Crystal & Space group & Functional & L* & CIELAB a* (+ red, − green) & CIELAB b* (+ yellow, − blue) & Chroma C* \\
\hline
orthorhombic AlZn5 & Amm2 & DFT (r2SCAN) & 93 & 0.00 & -1 & 2 \\
monoclinic PtSc3Sn3 & C2/m & DFT (r2SCAN) & 74 & -2 & 1 & 2 \\
tetragonal AsRbRh & P4/nmm & r²SCAN+rVV10 & 63 & -9 & -2 & 9 \\
tetragonal F2NiSn2Te2 & P-4m2 & DFT (r2SCAN) & 68 & 0.00 & -3 & 3 \\
orthorhombic NiSn2 & Cmce & DFT (r2SCAN) & 83 & -1 & 4 & 5 \\
monoclinic AuNNi4 & C2/c & DFT (r2SCAN) & 78 & 0.00 & 5 & 5 \\
hexagonal As2GaSc6 & P-62m & DFT (r2SCAN) & 74 & 2 & 12 & 12 \\
monoclinic Mg3Pt2Y & C2/m & DFT (r2SCAN) & 83 & -3 & 10 & 10 \\
hexagonal Pd3YZn2 & P63/mmc & DFT (r2SCAN) & 76 & -2 & 9 & 9 \\
Ag5ZnAl & Cmcm & DFT (r2SCAN) & 88 & -1 & 4 & 4 \\
rhombohedral BaCuF6 & R-3m & DFT (r2SCAN) & 43 & 0.00 & -2 & 2 \\
tetragonal Mn2TiW & P4/mmm & DFT (r2SCAN) & 84 & -2 & 1 & 2 \\
tetragonal GaThZn3 & I4mm & DFT (r2SCAN) & 80 & 3 & -3 & 5 \\
monoclinic Al4Li9 & C2/m & DFT (r2SCAN) & 74 & 2 & -6 & 6 \\
orthorhombic CuMg14Ni & Amm2 & DFT (r2SCAN) & 94 & 0.00 & 0.00 & 1 \\
Th2OsAg & P21/m & DFT (r2SCAN) & 78 & 1 & 0.00 & 1 \\
tetragonal AlFeSi & I4mm & DFT (r2SCAN) & 73 & 0.00 & -3 & 3 \\
hexagonal CuSi3Th2 & P-6m2 & DFT (r2SCAN) & 80 & 3 & -1 & 3 \\
rhombohedral La2Ru2Zn15 & R-3m & DFT (r2SCAN) & 84 & 0.00 & 6 & 6 \\
cubic Ca6IrSr2 & Fm-3m & DFT (r2SCAN) & 80 & -2 & 8 & 8 \\
tetragonal AlLa2Pt3Si4 & P-4m2 & DFT (r2SCAN) & 73 & 0.00 & 0.00 & 1 \\
CaPdSi & P213 & DFT (r2SCAN) & 78 & 0.00 & -2 & 2 \\
orthorhombic MgNi6Zn5 & Immm & DFT (r2SCAN) & 80 & 0.00 & 13 & 13 \\
Er3Ni6Al2 & Im-3m & DFT (r2SCAN) & 85 & -2 & 11 & 11 \\